Relaxed structures from a DFT study of interstitial P in Ta2O5 (C2/c)

They can include metastable forms and reference structures, such as a clean host or a free molecule. Learned potentials proposed many of the starting structures, and made any amorphous part.

A periodic cell (O50PTa20, charge +5), relaxed in r2SCAN with forces of up to 0.31 eV/Å left:
71
Lattice="6.4114 -7.3006 0.0282 -7.7548 -2.4335 5.341 -5.068 -7.3006 -5.3974" pbc="T T T"
Ta -0.79 -13.433 -4.057
Ta -3.617 -10.903 -3.997
O -5.394 -6.809 -4.021
Ta -3.575 -6.337 -3.886
O -1.773 -10.088 -3.362
O -1.782 -14.936 -3.349
O 1.941 -11.649 -3.134
O -4.265 -9.408 -2.894
O -7.181 -10.026 -2.596
O -0.8 -7.573 -2.596
O -0.796 -12.443 -2.503
O -3.313 -11.817 -2.065
O 3.114 -9.346 -1.962
O -3.343 -6.875 -2.011
Ta -7.818 -8.582 -1.471
Ta -1.399 -6.037 -1.458
Ta -4.139 -13.389 -1.405
Ta -1.439 -10.92 -1.423
O 0.342 -10.25 -1.295
Ta -4.319 -8.535 -1.263
O -6.087 -7.808 -1.347
O 0.349 -5.32 -1.319
Ta 2.134 -10.882 -1.237
Ta 2.094 -6.078 -1.165
O -6.071 -12.827 -0.988
O -2.574 -14.318 -0.678
O -8.862 -11.861 -0.731
O -2.457 -9.356 -0.704
O 4.022 -6.878 -0.66
O -2.463 -4.504 -0.734
O -4.956 -5.181 -0.283
O -4.97 -10.025 -0.186
O 1.444 -2.722 -0.206
O 1.484 -7.561 -0.106
O -5.161 -14.739 0.025
O -1.722 -11.927 0.128
O -7.799 -9.546 0.118
O -1.422 -6.992 0.134
O -1.409 -2.137 0.164
O -7.534 -14.104 0.329
O -10.333 -10.129 0.596
O -3.962 -2.81 0.599
P -6.042 -13.431 0.69
O -4.396 -12.628 0.736
O -3.946 -7.648 0.67
O 2.572 -5.15 0.668
Ta -8.497 -11.014 1.204
Ta -2.049 -8.473 1.194
Ta -2.037 -3.659 1.198
O -6.661 -11.941 1.27
O -0.325 -9.284 1.294
O -6.778 -6.821 1.289
Ta -8.527 -6.142 1.259
Ta -5.006 -6.111 1.296
Ta 1.438 -8.608 1.438
O -0.305 -4.396 1.376
Ta -4.87 -10.746 1.505
O -3.125 -10.063 1.979
O -9.618 -7.657 1.971
O -3.07 -5.231 2.013
O -5.607 -4.615 2.42
O -5.779 -9.443 2.526
O 0.7 -7.06 2.499
O -2.068 -7.593 2.841
O -8.58 -5.122 2.781
O -4.618 -2.103 3.322
O -4.599 -6.969 3.367
Ta -2.904 -6.099 3.765
Ta -2.732 -10.897 3.968
O -0.965 -10.221 4.016
Ta -5.627 -3.69 4.005

A periodic cell (O50PTa20, charge +5), relaxed in r2SCAN with forces of up to 0.26 eV/Å left:
71
Lattice="6.4114 -7.3006 0.0282 -7.7548 -2.4335 5.341 -5.068 -7.3006 -5.3974" pbc="T T T"
Ta -0.81 -13.315 -4.151
O -5.573 -6.883 -4.06
Ta -4.087 -7.982 -3.994
Ta -3.627 -11.072 -3.893
O -1.845 -14.878 -3.384
O -1.827 -9.992 -3.338
O 2.131 -11.752 -2.927
O -4.459 -9.482 -2.811
O -0.792 -7.474 -2.65
O -0.808 -12.366 -2.56
O -7.185 -9.942 -2.624
O -3.425 -7.246 -2.282
O -3.316 -11.792 -2.019
O 3.162 -9.36 -1.961
Ta -1.374 -10.818 -1.504
Ta -7.832 -8.445 -1.479
Ta -1.442 -6.081 -1.473
Ta -4.264 -13.377 -1.371
O -6.034 -12.664 -1.354
O 0.285 -5.332 -1.356
O 0.38 -10.163 -1.324
O -6.058 -7.793 -1.303
Ta 2.1 -5.996 -1.29
Ta 2.139 -10.879 -1.11
Ta -4.344 -8.563 -1.008
O -8.9 -11.829 -0.759
O -2.451 -14.188 -0.673
O -2.445 -9.372 -0.67
O 3.926 -6.914 -0.713
O -2.48 -4.528 -0.735
O -4.907 -10.191 -0.168
O 1.433 -7.533 -0.206
O -4.969 -5.153 -0.225
O -4.973 -14.799 0.029
O -7.774 -9.481 0.05
O -7.854 -14.281 0.124
O -1.468 -11.797 0.127
O -1.476 -7.042 0.077
O 1.363 -2.393 0.189
O -1.411 -2.134 0.151
O -10.206 -9.994 0.522
O 2.416 -5.166 0.627
O -3.939 -2.761 0.633
O -3.948 -7.654 0.675
O -4.089 -12.737 0.877
Ta -8.431 -10.946 1.158
Ta -8.259 -5.959 1.187
Ta -2.057 -3.644 1.241
P -4.571 -14.199 1.346
Ta -2.012 -8.562 1.255
O -6.641 -6.845 1.336
O -0.317 -4.417 1.328
O -6.707 -11.71 1.368
O -0.276 -9.259 1.381
Ta 1.486 -8.456 1.37
Ta -4.88 -6.03 1.415
Ta -5.007 -10.862 1.576
O -9.646 -7.438 1.91
O -3.112 -10.06 2.006
O -3.115 -5.185 1.976
O -5.727 -9.362 2.434
O 0.697 -7.009 2.493
O -5.687 -4.573 2.459
O -2.089 -7.56 2.811
O -8.437 -5.04 2.782
O -4.619 -6.922 3.339
O -4.607 -2.042 3.303
Ta -2.718 -10.873 3.949
Ta -2.722 -6.082 3.914
Ta -5.503 -3.577 3.988
O -7.333 -2.906 4.267
